crystal; space group; theory; remark; result
Mn3In2Sb3O14; #12; HSE06; -; "calculated direct band gap 2.13 eV; calculated E_g (with SOC) 2.13 eV"
LiAg3Mn2O6; #12; HSE06; -; calculated direct band gap 2.37 eV
LiBaSbSe3; Pbam; HSE06; -; "calculated direct band gap 2.23 eV; calculated E_g (with SOC) 2.11 eV; calculated direct band gap with SOC 2.11 eV"
PrO(NO3); #39; HSE06; 4f levels left out; calculated direct band gap 4.84 eV